Computed values

[r2SCAN+rVV10] β-PbO [Pbcm], (201) surface, ending in Pb over half a plane of O and Pb: direction-averaged surface stress (tensile positive) = 0.1 N/m
[r2SCAN+rVV10] C7H14AgF3O3S4Si [P21], (10-1) surface, ending in F over 2 H (out of H4F), half a plane of H2C4O2, O, H2F (out of H4F), SF, S, C and 2 H: direction-averaged surface stress (tensile positive) = 0.0 N/m
[r2SCAN] IrP2(001) surface [P21/c], P-terminated, with P and Ir beneath: direction-averaged surface stress (tensile positive) = -1.0 N/m
[r2SCAN] ScBiO4(100) surface [Cmmm], O-terminated, with BiScO2 beneath: direction-averaged surface stress (tensile positive) = -0.3 N/m
[r2SCAN+U] CrBaP2O7(011) surface [P-1], O-terminated, with O and Ba beneath: direction-averaged surface stress (tensile positive) = 0.3 N/m
[r2SCAN+rVV10] Zn2CdMgSe4(102) surface [I-42m], Zn2CdMgSe4-terminated, with Zn2CdMgSe4 beneath: direction-averaged surface stress (tensile positive) = 0.2 N/m
[r2SCAN+rVV10] C10H14CdN4O4(001) surface [P-1], H-terminated, with H and H beneath: direction-averaged surface stress (tensile positive) = 0.1 N/m
[r2SCAN] Pt2LuSi2(100) surface [P4/nmm], Pt2LuSi2-terminated, with Pt2LuSi2 beneath: direction-averaged surface stress (tensile positive) = 2.9 N/m
[r2SCAN] Ni2CuAl3 [P4/mmm], (100) surface, ending in half a plane of Al over Ni2Cu: direction-averaged surface stress (tensile positive) = 2.8 N/m
[r2SCAN] AlPd2Ca2(100) surface [C2/c], Ca-terminated, with Pd beneath: direction-averaged surface stress (tensile positive) = 1.2 N/m
[r2SCAN] Pt3Nb2(011) surface [Immm], terminated by half a plane of Pt, with Pt and Nb beneath: direction-averaged surface stress (tensile positive) = 2.9 N/m
[r2SCAN] ZnBeGe2As4(102) surface [I-42m], As-terminated, with BeZnGe2As2 beneath: direction-averaged surface stress (tensile positive) = 0.6 N/m